the transition state in the aqueous cleavage of the Zn-Te bond of Zn(OH)(H2O)2-TeH (a cluster model of ZnTe) by OH⁻ (3 further explicit waters, etchant at 1 mol/L, hydrolysis; at this point: Zn-O forms and Zn-Te breaks) was studied in B3LYP-D4/C-PCM, where its Zn-Te distance (bond to the leaving group) equals 3.492 Å, its magnitude of the imaginary frequency equals 39 cm-1, its Zn-O distance (forming bond) equals 2.173 Å and its angle between the forming bond and the bond to the leaving group equals 163 degrees.